DFT (r2SCAN) run on ordered Hf0.5Zr0.5O2 [P21, No. 4], Br_O, ordered alloy, 2a site coordinated by 2 Zr, 1 Hf and 1 O at an average distance of 2.21 Å finished: Br–Zr nearest-neighbour bond length for charge 0 = 2.45 angstrom, bromine displacement from the lattice site in the 0 charge state = 0.31 angstrom
r2SCAN+rVV10 run on hydroxylated α-cristobalite SiO2(101) (single silanols, 4.9 OH/nm²), C atom (in a molecule with no bond to the surface; bonded to 2 H, O and C; one of 3 alike) of intact adsorbed B(OEt)3, at a coverage of 0.61/nm² finished: C–H bond length = 1.09 angstrom, C–O bond length = 1.45 angstrom, C–C bond length = 1.51 angstrom, z coordinate relative to the highest non-hydrogen atom of the slab without adsorbate = 1.6 angstrom
DD-r2SCAN run on ZnGaInO4 [P2/m, No. 10], W_In–Ga_Zn pair, cations ordered, In site, first shell of 6 O with mean distance 2.19 Å, m_tot = 1 μB at q = +3 and 2 μB at q = +2 (remark: the pair isn't bound at some charges; such values missed their lab check) finished: E_em for electron capture at q = +3 (vertical, if radiative) = 0.25 eV, optical ionization energy (vertical) for electron detrapping from charge +2 = 2.33 eV, vertical transition energy for radiative hole capture, initial charge state +2 = 1.75 eV, vertical absorption energy for exciting a valence band electron to the defect at charge +3 = 3.84 eV
RPBE at r2SCAN's lattice run on alpha-Al2O3 [R-3c, No. 167], C_Al–C_Al pair, charge +4, Ci symmetry, local vibrational mode: the 3rd highest of 6, shared by the defect's C and C (remark: its lab check passed, but had no case like this) finished: harmonic vibrational frequency = 1295 cm-1
DFT-PBEsol run on RhAl [Pm-3m], in tension along [100], other stresses relaxed (remark: past the first instability in r2SCAN) finished: Cauchy stress at 57.5% tensile strain = 43.8 GPa, Cauchy stress at 60% tensile strain = 43.3 GPa, Cauchy stress at 62.5% tensile strain = 42.6 GPa
optB86b-vdW on r2SCAN geometries run on Mo3Si [Pm-3n, No. 223], Pt impurity, element-rich limits at μ_i = μ_i(pure element) or where a vacancy formation energy reaches zero, other compounds neglected (remark: the same calculation in r2SCAN missed its lab check; this route is in doubt) finished: Q (V_Mo mechanism, equilibrium, Mo-rich, from the most stable site) = 5.49 eV, equilibrium activation energy Q for diffusion via Mo vacancies in the Si-rich limit, measured from its lowest-energy site = 3.46 eV
hybrid DFT (HSE06) run on rhombohedral BaTiO3 [R3m], Zn on Ti's site finished: Zn–O nearest-neighbour bond length for charge -2 = 2.10 angstrom, zinc displacement from the lattice site in the -2 charge state = 0.08 angstrom
DFT (r2SCAN) run on amorphous indium gallium zinc oxide with an atomic ratio of In:Ga:Zn = 1:4:1, Ga atom (bonded to 5 O; 3.48 Å from the defect) at an O vacancy (charge 0; the missing O was bonded to 1 In, 2 Ga and 1 Zn; nearest metals Ga at 1.5 Å, Zn at 1.7 Å, Ga at 2.3 Å, In at 2.3 Å and Ga at 3.5 Å) (remark: such values missed their lab check; a learned potential made the glass) finished: C_Q (e²qQ/h) of ⁷¹Ga = 24.3 MHz, quadrupolar asymmetry parameter η_Q = 0.26
HISS run on Ge3≡Ge• dangling bond near the GeO2/Ge(111) interface, 1.0 Å into the Ge from interface 1, total charge 0, reaction: Ge• + H2 → Ge-H + H (remark: one path at one site in one model; may include a change elsewhere in the stack; not checked against measurements) finished: ΔE(∞), reactants and products each at infinite separation = 1.37 eV
HSE06 on r2SCAN geometries run on amorphous In-Ga-Zn oxide (In:Ga:Zn = 1:1:2), metal with a share of the trapped electrons at an O vacancy (charge 0) (remark: such values missed their lab check; a learned potential made the glass; some sites include a lasting rearrangement of the glass) finished: mean absolute ⁷¹Ga quadrupolar coupling constant C_Q over 22 sites where that atom is Ga = 19.6 MHz, smallest magnitude of the ⁷¹Ga quadrupole coupling constant C_Q over 22 sites where the metal is Ga = 7.3 MHz, magnitude of the strongest ⁷¹Ga NMR quadrupolar coupling C_Q among 22 such Ga sites = 55.4 MHz, 1σ width of the distribution of ⁷¹Ga quadrupolar coupling magnitudes C_Q over 22 sites where that atom is gallium = 9.9 MHz
r2SCAN on r2SCAN+rVV10 geometries run on hydroxylated anatase TiO2(001) surface (4.7 terminal OH/nm²), surface O atom (bonded to H and Ti, and to In of the adsorbate; donating an H bond to O; 0.1 Å below the adsorbate-free surface's top heavy atom) beside intact adsorbed InMe3, at a coverage of 0.78/nm² (remark: the real surface's full reconstruction is left out) finished: net Bader charge of the oxygen atom in the ground state = -1.25 e, Bader charge on core-ionised O, counting the hole's positive charge = -0.80 e
RPBE on rescaled r2SCAN geometries run on MoN [Pnma, No. 62], O_i, minimum-energy configuration, O_N plus kicked-out N, O coordination 6 Mo + 4 N, off-lattice host N, O2(g) as the O reservoir (remark: not checked against measurements; the defect's cell may have distorted, which slightly raises its energy; the lowest interstitial has a host atom off its site, which may take a high barrier to reach; in the undisturbed crystal it would dissolve less, bind to vacancies much more strongly and perhaps move faster) finished: solution energy without ZPE correction = 1.34 eV, E_sol incl. r2SCAN ZPE = 1.36 eV
r2SCAN ΔSCF run on amorphous ternary oxide containing indium and gallium in a mole ratio of 2 to 1, In atom (with a share of the trapped electrons; neighbours O at 2.19, 2.22, 2.26, 2.29 and 2.64 Å; nearest metal Ga at 2.66 Å; 1.75 Å from the defect) at an O vacancy (charge 0; the missing O was bonded to 1 In and 2 Ga; nearest metals In at 1.8 Å, Ga at 1.8 Å, Ga at 2.7 Å, Ga at 3.0 Å and In at 3.6 Å) (remark: not checked against measurements; a learned potential made the glass; the structure isn't a minimum in HSE06; it may ionize in a larger cell) finished: indium 3d core-level binding energy minus its mean value in the film without defects = -0.51 eV
DFT-PBEsol run on diffusion of the pair of substitutional Ti and a vacancy on Cu sites along the (211) twin boundary in θ-CuAl2 (remark: not checked against measurements; the defect's lowest form includes an antisite, and might come apart) finished: E_seg relative to the same defect in bulk CuAl2 (negative = bound) = -0.91 eV
ωB97X-D3(BJ) run on gas-phase oxidative addition of GeH4 to Ru(CO)3 to form RuH(GeH3)(CO)3 finished: d(Ge–H) of the broken bond in the product = 2.88 angstrom, MBO(Ge···H) for the cleaved bond in the product = 0.00, product Ru-Ge bond length (bond formed by the reaction) = 2.49 angstrom, BO_Mayer(Ru–Ge) of the new bond in the product = 0.71, product Ru-H bond length (bond formed by the reaction) = 1.54 angstrom, BO_Mayer(Ru–H) of the new bond in the product = 0.90
hybrid DFT (HSE06) run on monoclinic HfO2 [P21/c], In on Hf's site next to interstitial H, net spin 1 μB at charge -1 and 0 μB at charge -2, in a metastable form at charge -2 (remark: one charge is never the lowest (negative U); the pair isn't bound at some charges; one charge would lose its carrier to a band) finished: total mass-weighted distortion ΔQ (-1/-2) = 2.21 amu^½ Å, largest single-atom relaxation between charge states -1 and -2 = 0.13 angstrom
HISS run on GaAs, H_i–V_As pair, spin magnetic moments of 1 and 0 μB in charge states +1 and 0, respectively (remark: one charge is never the lowest (negative U)) finished: total mass-weighted distortion ΔQ (+1/0) = 10.52 amu^½ Å, largest single-atom relaxation between charge states +1 and 0 = 0.92 angstrom
DFT-PBEsol run on uncharged 180° domain wall in an SnS-type monolayer of Sn2SeTe (Sn and Se above, Sn and Te below), wall seeded at an upper-metal atomic row, 2 walls per 10 cells (remark: not checked against measurements; the wall may be at a saddle, and functionals differ widely) finished: domain wall energy (negative if stripe domains are favored) = 9.67 meV/Å, w_DW from the steepest inter-row gradient = 11.5 angstrom, peak polar displacement between the walls normalised to that of the uniformly polarised layer = 0.91
r2SCAN+rVV10 run on freestanding ZrO2 membrane with (001) faces and 6 cation layers, derived from the polar oIII polymorph (Pca2_1), c-polar, 1×2 cell, 2 OH⁻ on the +P face and 2 H⁺ on the −P face, 1 Nb-for-Zr and 1 N-for-O per 53 Å² cell, dopants in the surface cation layer at the +P end (remark: not checked against measurements; includes a lasting rearrangement of the host) finished: shortest Nb–N distance = 2.15 angstrom, mean bond-vector change far from the dopant atoms = 0.02 angstrom
transition-state theory on r2SCAN+rVV10 run on fully H-terminated diamond(111) (1 ML, one H per top-layer C), etch step (*C)3CH + H(g) → (*C)2CH2 + *C• (H• breaking the C-C back bond), 0.88 nm² supercell (remark: this method missed its lab check on barriers; a lower path may exist; semilocal DFT tends to lower or remove radicals' barriers) finished: log10(r/s⁻¹) for barrier crossing per vacant site from the gas at 1 Torr and 25 °C = -30.6, log10(r/s⁻¹) for barrier crossing per vacant site from the gas at 1 Torr and 250 °C = -15.4, log10(r/s⁻¹) for barrier crossing per vacant site from the gas at 1 Torr and 600 °C = -7.3, log10(k/s⁻¹) for barrier crossing from the adsorbed state at 25 °C = -25.7
HSE06 ΔSCF run on Al2O3 on InGaZn4O7 (both amorphous), In atom (bonded to 4 O at 2.02 to 2.14 Å and 1 F at 2.10 Å; bonded to the added F; 2.7 Å into the amorphous InGaZn4O7 from the interface) at an O vacancy with added F (charge +1; 1.0 Å into the amorphous InGaZn4O7 from the interface) in a stack (remark: atoms' shifts narrowly missed their lab check; one small model of the interface; includes a wider rearrangement of the stack) finished: change in the same atom's In 3d binding energy on introducing the defect = 0.43 eV
PBE0-D3(BJ)//ωB97X-D3(BJ) run on reactant-side complex (gas-phase ligand exchange, ScBr3 + SiH2Cl2 → ScHBr2 + SiHBrCl2), singlet state (remark: not checked against measurements) finished: ΔH_298 with respect to the isolated reactants = -69.1 kJ/mol
dielectric-dependent r2SCAN hybrid on r2SCAN geometries run on GaN [P63mc, No. 186], F replacing N at an edge-type threading dislocation with an a-type Burgers vector, Burgers vector 1/3⟨11-20⟩, line along [0001], glide plane (1-100), core structure: 8 ring, one defect per 10.4 Å of line (remark: the same calculation in r2SCAN missed its lab check in Si; the clean core has a lower form, which was corrected for; the core shifts or is rebuilt, so it depends on the defects' spacing) finished: defect–dislocation interaction energy at E_F = E_g/2 above the VBM, attraction counted as positive, charge 0 at the core and +2 in bulk = 2.49 eV
RPBE//rev-vdW-DF2 run on CH2CH2OH on F/Ru(0001) at an F precoverage of 11.8 atoms/nm², 1.02 nm² surface supercell (remark: the same calculation in rev-vdW-DF2 missed its lab check on clean surfaces) finished: ΔE_form with CH4, H2O and H2 gases as the energy reference = 3.52 eV, E_ads − E_ads(clean surface), positive if weaker = 1.01 eV
LAK on r2SCAN geometries run on amorphous indium gallium zinc oxide with an atomic ratio of In:Ga:Zn = 3:2:1, O atom (bonded to 3 In and 1 Zn; 3.98 Å from the defect) at interstitial H (charge -1; as H on metal; nearest metals In at 1.9 Å, In at 2.2 Å, In at 2.7 Å, In at 2.8 Å and Ga at 2.9 Å) (remark: such values missed their lab check; a learned potential made the glass; usually not the lowest form at this charge) finished: ¹⁷O quadrupole coupling C_Q (eQV_zz/h) = 1.89 MHz
DFT-PBEsol run on Co [P63/mmc, No. 194], randomly located boron interstitial defects (B_i), 6.2 defects per 100 lattice sites, initialized ferromagnetically (remark: many defects may have changed form on relaxing; not fully relaxed) finished: r.m.s. atomic displacement √⟨u²⟩ relative to the lattice sites = 0.19 angstrom, largest principal lattice strain in any cell vs. the perfect crystal at the same volume (±2 points) = 1.2 %, average number of cobalt atoms coordinating an interstitial = 6.5
r2SCAN+rVV10 run on isolated Mg_ad on Cl:Si(100)-(2×1) (one Si–Cl bond per dimer atom) (remark: may depend on the cell and k-mesh) finished: d_min(adatom–Cl) at the saddle point of the lowest-energy hopping path = 2.45 angstrom, adatom z coordinate at the saddle point of the easiest hop, with the clean surface's topmost atom at z = 0 = 1.36 angstrom, q_Bader at the saddle point of the easiest hop = 0.99 e, magnitude of the Hirshfeld atomic spin population N↑ − N↓ of the adatom at the easiest hop's saddle point = 0.81 Bohr magnetons
(RPA+rSE)@PBEsol//r2SCAN+rVV10 run on Ge(110), with one H on each top Ge atom, after adsorbing 2.9 HCl per nm², reaction HCl(g) → HCl(surface, split or whole), 1.36 nm² cell (remark: r2SCAN+rVV10 missed its lab check on metals; a rebuilt layer, which a real surface needn't reach) finished: mean differential reaction energy over the range from zero to this coverage = -0.34 eV
r2SCAN+rVV10 run on (110) CuBr surface, reaction Cu(CO)* + CO(g) → Cu(CO)2* at a top Cu atom (originally bonded to 3 Br), surface unit cell of 1.78 nm² (remark: not checked against measurements; a state may be metastable; the whole slab distorted, so it may not be the real surface) finished: ΔE_rxn for the ligand-uptake step = -0.85 eV
DFT-PBEsol run on wurtzite AlN with Mg on 16.7% of the cation sites and Hf on 16.7% of the cation sites, (0001) film at 0% biaxial strain, one quasi-random Al32Mg8Hf8N48 cell, uniform polarization reversal through the layered hexagonal structure (remark: not checked against measurements) finished: ferroelectric switching barrier = 222.7 meV per formula unit, ΔE between final and initial polarization states, E_final − E_initial, with dopants kept on their original sites = -6.1 meV per formula unit, half of the polarisation reversal 2P_s along the c-axis = 115.2 μC/cm2
r2SCAN+rVV10 run on Sr,W-codoped polar orthorhombic Hf0.5Zr0.5O2 (Pca2₁) with 6.25% Sr and 6.25% W on the cation sites, fully relaxed, one Hf14Zr14Sr2W2O64 SQS, uniform shift-across (SA) switching path through Pbcm, O passing through the cation planes finished: cell volume per cation at the saddle point = 33.30 Å3, theoretical band gap E_g (at the transition state) = 2.8 eV
B2GP-PLYP-D3(BJ)//ωB97X-D3(BJ) run on gas-phase dissociation V(NtBu)H3 → V(NtBu)H2 + H (remark: not checked against measurements; spin-contaminated) finished: bond dissociation energy (BDE) at 0 K = 2.99 eV